First-principles data

Mo5S3Se7 (Cm) / PET-OMAD-S+D3(BJ) (machine-learned potential) / volume per atom: 18 Å³ per atom
Hf3TiS2Se6 (C2/m), sheet, 1 layer / LDA / ionisation energy: 5.7 eV
MnIr3 (P-6m2, #187), (11-20) surface, 5.4 Å film / GGA-PBEsol (remark: doubtful) / workfunction: 4.8 eV
SnHf2MoS8 (C2/m), neutral Hf vacancy, 24-atom cell / r²SCAN / average outward movement of the atoms coordinating the defect site: 0.043 Å / largest host-atom relaxation distance: 0.351 Å
Pb3Sn2S5 (Immm, #71), neutral H interstitial, 30-atom cell, from the pure elements / r²SCAN / E_f: 1.2 eV
Gd2ZrO5 (Cmcm), (001) surface, 16.3 Å film / HSE06 / calculated Eg: 3.9 eV
V4InC2As (P-6m2), Ti substituting for V (site 2 of 2), 1 in 16 / r²SCAN / substitutional energy: -0.7 eV
Ba2La2ZnW2O12 (R-3, #148), neutral W self-interstitial, 38-atom cell, from the pure elements / r²SCAN / E_f: 5.4 eV
CoNi (C2/m, #12), (001) surface, 15.1 Å film / r²SCAN / workfunction: 4.8 eV
AuSb4Te7 (P-3m1, #164), Sn atom occupying a Sb lattice site (site 2 of 2), 1 in 12 / vdW-DF2 (remark: doubtful: the cells may differ in a second way, such as a distortion that only some of them made, so their differences needn't come from the stated change) / substitutional energy: -0.4 eV
LaOH (F-43m, #216), P atom occupying an O lattice site, 1 in 8 / DD-RSH-CAM / calculated widest gap in the density of states around EF: 2.394 eV / total spin moment per cell: 1 μ_B / largest single-site spin moment (m_max): 0.332 μ_B
TaCo3 (I4/mmm, #139), (100) surface, 7.2 Å film / r²SCAN / average distance from each atom to its closest neighbor: 2.491 Å / film thickness measured between the outermost atomic centers: 5.481 Å / shortest interatomic contact: 2.454 Å
Ag2Sn (I4/mmm) / OFR2 / average DOS within approximately ±0.2 eV of the Fermi level: 0.335 states/eV per atom
ZrNbAlC (P63mc), Ta substituting for Nb, 1 in 8 / GGA-PBEsol / average DOS within approximately ±0.4 eV of the Fermi level: 0.351 states/eV per atom
Ni2GaGeO6 (R3, #146), Fe atom occupying a Ga lattice site, 1 in 4 / BEEF-vdW / average DOS within approximately ±0.4 eV of the Fermi level: 0.343 states/eV per atom / spin polarisation of the electronic states near the Fermi level: 51.94 % / total spin moment per cell: 14.13 μ_B / largest single-site spin moment (m_max): 2.202 μ_B
Ni5Ge (Cmmm), (010) surface, 5.2 Å film / GGA-PBEsol / workfunction: 5.1 eV